Simulation summary

Ge<sub>2</sub>O<sub>6</sub>SnZr in P4/mmm by HSE => onset of strong absorption (10 per μm) 3.846 eV, reflectance at 589 nm 18.68 %, refractive index at 589 nm 2.523, extinction coefficient at 589 nm 0.000, refractive index at 193 nm 1.857, extinction coefficient at 193 nm 1.907
Cs2LiAgBr2Cl2 in Pmm2 by HSE => onset of strong absorption (10 per μm) 5.555 eV, reflectance at 589 nm 8.033 %, refractive index at 589 nm 1.791, extinction coefficient at 589 nm 0.000, refractive index at 193 nm 2.087, extinction coefficient at 193 nm 0.188
Nb<sub>2</sub>O<sub>6</sub>Sr in P-31m by r²SCAN => onset of strong absorption (10 per μm) 4.361 eV, reflectance at 589 nm 14.10 %, refractive index at 589 nm 2.202, extinction coefficient at 589 nm 0.000, refractive index at 193 nm 1.691, extinction coefficient at 193 nm 1.099
ordered Sc<sub>0.25</sub>Al<sub>0.75</sub>N in Amm2, Amm2 ordering by HSE => onset of strong absorption (10 per μm) 5.348 eV, reflectance at 589 nm 13.40 %, refractive index at 589 nm 2.155, extinction coefficient at 589 nm 0.000, refractive index at 193 nm 2.849, extinction coefficient at 193 nm 1.051
rock-salt MgTe, +1% strain along the [001] axis, no transverse cell relaxation by HSE => onset of strong absorption (10 per μm) 3.124 eV, reflectance at 589 nm 25.17 %, refractive index at 589 nm 3.014, extinction coefficient at 589 nm 0.000, refractive index at 193 nm 1.998, extinction coefficient at 193 nm 2.701
AlB<sub>2</sub>LuO<sub>6</sub> in R-3, (0001) biaxial strain, ε<sub>∥</sub> = +2.4%, ε<sub>⊥</sub> = 0 by GGA-PBEsol => onset of strong absorption (10 per μm) 6.025 eV, reflectance at 589 nm 9.730 %, refractive index at 589 nm 1.907, extinction coefficient at 589 nm 0.000, refractive index at 193 nm 2.632, extinction coefficient at 193 nm 0.322
ordered Mg<sub>0.5</sub>Hg<sub>0.5</sub>Se<sub>0.75</sub>S<sub>0.25</sub> in Pm by GGA-PBEsol => onset of strong absorption (10 per μm) 1.916 eV, reflectance at 589 nm 25.82 %, refractive index at 589 nm 2.943, extinction coefficient at 589 nm 0.568, refractive index at 193 nm 2.166, extinction coefficient at 193 nm 1.707
Bi<sub>2</sub>O<sub>6</sub>Sr in P-31m, +3% strain along the [11-20] axis, no transverse cell relaxation by HSE => onset of strong absorption (10 per μm) 3.239 eV, reflectance at 589 nm 13.09 %, refractive index at 589 nm 2.134, extinction coefficient at 589 nm 0.000, refractive index at 193 nm 1.893, extinction coefficient at 193 nm 0.499
CdSiP2 in P-4m2 by HSE => onset of strong absorption (10 per μm) 2.950 eV, reflectance at 589 nm 26.88 %, refractive index at 589 nm 3.140, extinction coefficient at 589 nm 0.197, refractive index at 193 nm 2.310, extinction coefficient at 193 nm 2.785 [measured: CdSiP2 (I-42d): refractive index 3.414 (at 632.8 nm, in the basal plane, 300 K)]
HI<sub>3</sub> in P2<sub>1</sub>/m by HSE06+D3(BJ) => onset of strong absorption (10 per μm) 2.386 eV, reflectance at 589 nm 21.81 %, refractive index at 589 nm 2.722, extinction coefficient at 589 nm 0.266, refractive index at 193 nm 1.917, extinction coefficient at 193 nm 0.541
cubic O<sub>3</sub>SrTi, shear strain of +3% between the [001] and [110] directions by OFR2 => onset of strong absorption (10 per μm) 2.742 eV, reflectance at 589 nm 22.00 %, refractive index at 589 nm 2.767, extinction coefficient at 589 nm 0.003, refractive index at 193 nm 1.829, extinction coefficient at 193 nm 0.740 [measured: unstrained O3SrTi (Pm-3m): refractive index 2.409 (single crystal, at 589 nm, Verneuil boule)]
ordered Sc<sub>2</sub>Te<sub>0.5</sub>Se<sub>2.5</sub> in C2 by r²SCAN => onset of strong absorption (10 per μm) 1.772 eV, reflectance at 589 nm 35.42 %, refractive index at 589 nm 3.729, extinction coefficient at 589 nm 0.856, refractive index at 193 nm 1.529, extinction coefficient at 193 nm 1.470
BaO<sub>5</sub>SnZr in C2/c by N12-SX => onset of strong absorption (10 per μm) 5.411 eV, reflectance at 589 nm 9.701 %, refractive index at 589 nm 1.905, extinction coefficient at 589 nm 0.000, refractive index at 193 nm 2.385, extinction coefficient at 193 nm 0.384
AsB<sub>4</sub>BiSb<sub>2</sub> in Amm2, biaxially strained by -0.8% in the (001) plane by HLE17 => onset of strong absorption (10 per μm) 2.569 eV, reflectance at 589 nm 34.66 %, refractive index at 589 nm 3.858, extinction coefficient at 589 nm 0.127, refractive index at 193 nm 1.813, extinction coefficient at 193 nm 3.108
BiF<sub>3</sub> in Cmcm by r2SCAN+D3(BJ) => onset of strong absorption (10 per μm) 5.895 eV, reflectance at 589 nm 9.491 %, refractive index at 589 nm 1.891, extinction coefficient at 589 nm 0.000, refractive index at 193 nm 3.103, extinction coefficient at 193 nm 0.923 [measured: BiF3 (phase not stated): refractive index 1.74 (at 589 nm)]
Ag<sub>2</sub>MnO<sub>6</sub>Te in R3 by mBEEF => onset of strong absorption (10 per μm) 2.009 eV, reflectance at 589 nm 27.51 %, refractive index at 589 nm 3.064, extinction coefficient at 589 nm 0.625, refractive index at 193 nm 1.626, extinction coefficient at 193 nm 0.829
Al<sub>4</sub>AsGa<sub>2</sub>P<sub>5</sub> in P3m1, biaxially strained by -3% in the (0001) plane by r²SCAN => onset of strong absorption (10 per μm) 3.431 eV, reflectance at 589 nm 26.89 %, refractive index at 589 nm 3.154, extinction coefficient at 589 nm 0.000, refractive index at 193 nm 1.788, extinction coefficient at 193 nm 3.036
F<sub>4</sub>In<sub>2</sub>Sn in I4/mmm by r2SCAN+rVV10 => onset of strong absorption (10 per μm) 2.125 eV, reflectance at 589 nm 34.35 %, refractive index at 589 nm 3.784, extinction coefficient at 589 nm 0.408, refractive index at 193 nm 1.427, extinction coefficient at 193 nm 0.858
C<sub>3</sub>H<sub>3</sub>BrO<sub>2</sub> in Cmc2<sub>1</sub>, at 1 GPa by DD-r2SCANH => onset of strong absorption (10 per μm) 5.553 eV, reflectance at 589 nm 7.853 %, refractive index at 589 nm 1.779, extinction coefficient at 589 nm 0.000, refractive index at 193 nm 1.326, extinction coefficient at 193 nm 0.952
double perovskite AlO<sub>6</sub>Sr<sub>2</sub>Ta in Fm-3m, biaxially strained by +1% in the (110) plane by HSE => onset of strong absorption (10 per μm) 5.473 eV, reflectance at 589 nm 11.62 %, refractive index at 589 nm 2.034, extinction coefficient at 589 nm 0.000, refractive index at 193 nm 2.175, extinction coefficient at 193 nm 1.615
Mg<sub>2</sub>PbTe<sub>4</sub>Zn in Pm by r²SCAN => onset of strong absorption (10 per μm) 2.250 eV, reflectance at 589 nm 31.02 %, refractive index at 589 nm 3.487, extinction coefficient at 589 nm 0.297, refractive index at 193 nm 1.517, extinction coefficient at 193 nm 2.169
K2SrPbSn2O7 in P3 by HSE => onset of strong absorption (10 per μm) 4.425 eV, reflectance at 589 nm 8.288 %, refractive index at 589 nm 1.809, extinction coefficient at 589 nm 0.000, refractive index at 193 nm 1.775, extinction coefficient at 193 nm 0.876
Na<sub>2</sub>O in I4<sub>1</sub>/amd by GGA-PBEsol => onset of strong absorption (10 per μm) 1.687 eV, reflectance at 589 nm 13.84 %, refractive index at 589 nm 1.918, extinction coefficient at 589 nm 0.624, refractive index at 193 nm 1.190, extinction coefficient at 193 nm 0.569
BaZn2As2 in P-3m1 by optB88-vdW => onset of strong absorption (10 per μm) 1.382 eV, reflectance at 589 nm 42.22 %, refractive index at 589 nm 3.849, extinction coefficient at 589 nm 1.770, refractive index at 193 nm 0.984, extinction coefficient at 193 nm 2.119